Simulation summary

monoclinic TiTa [P2_1/m, #11]; r2SCAN; mean Bader charge (Ti) 0.67 e; mean Bader charge (Ta) -0.67 e
cubic RuIrZnSn [F-43m, #216]; r2SCAN; mean Bader charge (Ru) -0.43 e; mean Bader charge (Ir) -1.04 e; mean Bader charge (Zn) 0.56 e; mean Bader charge (Sn) 0.90 e
Zr3Ni2PtAl3 [P-62m]; r2SCAN; mean Bader charge (Zr) 1.52 e; mean Bader charge (Ni) -2.38 e; mean Bader charge (Pt) -3.79 e; mean Bader charge (Al) 1.33 e
SrRuO3 [Pnma]; r2SCAN; mean Bader charge (Sr) 1.63 e; mean Bader charge (Ru) 1.84 e; mean Bader charge (O) -1.16 e
Fe2RuI8 [C2/m]; r2SCAN+U+rVV10; mean Bader charge (Fe) 1.08 e; mean Bader charge (Ru) 0.44 e; mean Bader charge (I) -0.32 e
monoclinic LiRhCl4 [P2/m, #10]; r2SCAN+rVV10; mean Bader charge (Li) 0.90 e; mean Bader charge (Rh) 1.01 e; mean Bader charge (Cl) -0.48 e
monoclinic K3BS3 [P2_1/c, #14]; r2SCAN+rVV10; mean Bader charge (K) 0.81 e; mean Bader charge (B) 1.69 e; mean Bader charge (S) -1.38 e
tetragonal LaCoPdSi2 [I-4m2, #119]; r2SCAN; mean Bader charge (La) 1.54 e; mean Bader charge (Co) -0.17 e; mean Bader charge (Pd) -0.98 e; mean Bader charge (Si) -0.20 e
MnI2·2H2O [C2/m]; r2SCAN+U+rVV10; mean Bader charge (Mn) 1.40 e; mean Bader charge (O) -1.26 e; mean Bader charge (H) 0.61 e; mean Bader charge (I) -0.65 e
EuGe2-type calcium disilicide; r2SCAN; mean Bader charge (Ca) 1.36 e; mean Bader charge (Si) -0.68 e
cubic Fe6Al2B [Fm-3m, #225]; r2SCAN; mean Bader charge (Fe) -0.26 e; mean Bader charge (Al) 1.26 e; mean Bader charge (B) -0.95 e
rhombohedral Rb3Y3SnS8 [R-3m, #166]; r2SCAN+rVV10; mean Bader charge (Rb) 0.82 e; mean Bader charge (Y) 2.04 e; mean Bader charge (Sn) 1.69 e; mean Bader charge (S) -1.28 e
monoclinic Sc2Zr3Rh2 [C2/m, #12]; r2SCAN; mean Bader charge (Sc) 1.37 e; mean Bader charge (Zr) 0.69 e; mean Bader charge (Rh) -2.41 e
cubic La2NiGa6 [Fm-3m, #225]; r2SCAN; mean Bader charge (La) 1.33 e; mean Bader charge (Ni) -0.36 e; mean Bader charge (Ga) -0.38 e
monoclinic ScCo2Si3 [C2/m, #12]; r2SCAN; mean Bader charge (Sc) 1.62 e; mean Bader charge (Co) -0.88 e; mean Bader charge (Si) 0.05 e
monoclinic FeRu2Ir3 [P2_1/m, #11]; r2SCAN; mean Bader charge (Fe) 0.72 e; mean Bader charge (Ru) 0.17 e; mean Bader charge (Ir) -0.35 e
orthorhombic MgPd2Au5 [Pbam, #55]; r2SCAN; mean Bader charge (Mg) 1.65 e; mean Bader charge (Pd) -0.13 e; mean Bader charge (Au) -0.28 e
rhombohedral La7BiBr12 [R-3m, #166]; r2SCAN+rVV10; mean Bader charge (La) 1.46 e; mean Bader charge (Bi) -1.44 e; mean Bader charge (Br) -0.73 e
thortveitite-type indium disilicate; r2SCAN; mean Bader charge (In) 2.06 e; mean Bader charge (Si) 3.34 e; mean Bader charge (O) -1.54 e
rhombohedral TlSc3(BO3)4 [R32, #155]; r2SCAN; mean Bader charge (Tl) 1.68 e; mean Bader charge (Sc) 2.18 e; mean Bader charge (B) 2.42 e; mean Bader charge (O) -1.49 e
tetragonal Ba5Ga3 [I4/mcm, #140]; r2SCAN; mean Bader charge (Ba) 0.98 e; mean Bader charge (Ga) -1.63 e
triclinic RbKSiTe3 [P-1, #2]; r2SCAN+rVV10; mean Bader charge (Rb) 0.80 e; mean Bader charge (K) 0.81 e; mean Bader charge (Si) 0.94 e; mean Bader charge (Te) -0.85 e
monoclinic (H3O)UVO6 [P2_1/c, #14]; r2SCAN+rVV10; mean Bader charge (U) 3.06 e; mean Bader charge (V) 2.27 e; mean Bader charge (O) -1.05 e; mean Bader charge (H) 0.67 e
triclinic FeNi3Rh [P1, #1]; r2SCAN; mean Bader charge (Fe) 0.53 e; mean Bader charge (Ni) -0.03 e; mean Bader charge (Rh) -0.42 e
tetragonal SrMg6Ge2 [P4/mmm, #123]; r2SCAN; mean Bader charge (Sr) 1.38 e; mean Bader charge (Mg) 0.56 e; mean Bader charge (Ge) -2.38 e
BaGa3 [P63/mmc]; r2SCAN; mean Bader charge (Ba) 1.22 e; mean Bader charge (Ga) -0.41 e
orthorhombic PdPt2B [Pnma, #62]; r2SCAN; mean Bader charge (Pd) 0.04 e; mean Bader charge (Pt) -0.26 e; mean Bader charge (B) 0.49 e
monoclinic Tl2YBiS4 [P2/m, #10]; r2SCAN+rVV10; mean Bader charge (Tl) 0.61 e; mean Bader charge (Y) 2.02 e; mean Bader charge (Bi) 1.37 e; mean Bader charge (S) -1.15 e
orthorhombic Zr6Rh5Pt [Immm, #71]; r2SCAN; mean Bader charge (Zr) 1.61 e; mean Bader charge (Rh) -1.54 e; mean Bader charge (Pt) -1.93 e
trigonal BiSnSbO6 [P-31c, #163]; r2SCAN; mean Bader charge (Bi) 2.11 e; mean Bader charge (Sn) 2.56 e; mean Bader charge (Sb) 3.04 e; mean Bader charge (O) -1.29 e
trigonal BaPdCr2O8 [P-3, #147]; r2SCAN; mean Bader charge (Ba) 1.69 e; mean Bader charge (Pd) 1.33 e; mean Bader charge (Cr) 2.16 e; mean Bader charge (O) -0.92 e
cubic Ba2MnPoO6 [Fm-3m, #225]; r2SCAN+U; mean Bader charge (Ba) 1.58 e; mean Bader charge (Mn) 1.97 e; mean Bader charge (Po) 2.46 e; mean Bader charge (O) -1.27 e